Calculations on an O atom (bonded to 4 Zn; 2.83 Å from the defect) at interstitial H (charge -1; as H on metal; nearest metals In at 1.8 Å, Zn at 1.9 Å, Zn at 2.5 Å, Zn at 3.0 Å and Zn at 3.0 Å) in a-InGaZnO (In:Ga:Zn = 1:3:6) with HSE06 on r²SCAN geometries (remark: such values missed their lab check; a learned potential made the glass; usually not the lowest form at this charge) yield an oxygen-17 quadrupolar coupling C_Q of -1.45 MHz.